Calculated properties

gallium(III) phosphide (GaP) in R-3m, 8 GPa
functional: DFT-PBEsol
conduction-band effective mass: 0.26 m0
lab value: GaP (F-43m): electron mass = 0.25 m_e (n-type, cyclotron mass, B along [100], pulsed-field cyclotron resonance)

Ga4AlPAs4 in R3m
functional: optB88-vdW
conduction-band effective mass: 0.06 m0

Te6O11Br2 in Cmcm, +3% shear strain between [001] and [010]
functional: DFT-r2SCAN
conduction-band effective mass: 0.96 m0

Al4P3As in P-4m2, +2.25% biaxial strain in the (001) plane
functional: DFT-PBE
conduction-band effective mass: 0.35 m0

ordered In0.5Al1.5O3 in R3, +1.5% biaxial strain in (10-10), no Poisson relaxation
functional: DFT-PBEsol
conduction-band effective mass: 0.33 m0

GaBP2 in P-4m2
functional: DFT-r2SCAN
conduction-band effective mass: 0.36 m0

ordered W0.25Mo0.75S2 in Pmm2, (010) in-plane biaxial strain of +3%
functional: optB86b-vdW
conduction-band effective mass: 0.59 m0

LaLuAl2O6 in I-42m, [001] axis strained uniaxially by +3.6%
functional: DFT-PBE
conduction-band effective mass: 0.75 m0